DFT results

an α-In2Se3-type monolayer of Ga2Se3, at -1% biaxial strain, in a form with sixfold metals and the middle anion centred (AbCaB), on the polar form's lattice by LDA (remark: not checked against measurements; the gap closes away from the polar form, so it's sensitive to the k-mesh) -> relative energy with respect to the polar structure 291.38 meV per 5-atom cell
an α-In2Se3-type monolayer of In2S3, at +2% biaxial strain, in a form that is polar, but stacked as AbBaC, on the polar form's lattice by r2SCAN+rVV10 (remark: not checked against measurements) -> relative energy with respect to the polar structure 3.60 meV per 5-atom cell
monolayer α-In₂Se₃, at -1% biaxial strain, in a form with sixfold metals and the middle anion moved along a lattice vector, on the polar form's lattice by r2SCAN (remark: not checked against measurements) -> relative energy with respect to the polar structure 31.05 meV per 5-atom cell
an α-In2Se3-type monolayer of Ga2S3, at -2% biaxial strain, in a form with sixfold metals and the middle anion centred (AbCaB), on the polar form's lattice by PBEsol (remark: not checked against measurements) -> relative energy with respect to the polar structure 251.19 meV per 5-atom cell